Computed values

According to r2SCAN+rVV10, Bi (0001)/Li2O (110) (remark: this method failed a lab check: a work of adhesion's change between two substrates) has a work of separation of 0.34 J/m², a work of adhesion (at most twice the metal's surface energy) of 0.34 J/m² and a contact angle of 85 degrees.

At the r2SCAN+rVV10 level, Rh (001)/LiNbO3 (11−20) (remark: this method failed a lab check: a work of adhesion's change between two substrates) shows a work of separation of 1.55 J/m², a work of adhesion (at most twice the metal's surface energy) of 1.55 J/m² and a contact angle of 120 degrees.